First-principles data

We ran PBE on Ca3NiO4 (Pm-3m) and found that its largest atomic moment is 1.40 μB, its magnetisation is 0.00 T and its lead of parallel spins over the best other order is -214 meV per magnetic atom.
We ran r2SCAN+rVV10 on Li2Mn(OH)6 (P31c) (remark: the magnetic order is undecided) and found that its largest atomic moment is 2.55 μB and its magnetisation is 0.33 T.
When Hf6Co16Si7 (Fm-3m) is calculated with r2SCAN, the largest atomic moment is 1.13 μB, the magnetisation is 0.00 T, the size of the spin polarisation at Fermi level is 0.0 % and the lead of parallel spins over the best other order is -24 meV per magnetic atom.
When MnNbBr6 (Pnnm) is calculated with r2SCAN+U+rVV10 (remark: the magnetic order is undecided), the largest atomic moment is 4.48 μB, the magnetisation is 0.20 T and the lead of parallel spins over the best other order is 0.3 meV per magnetic atom.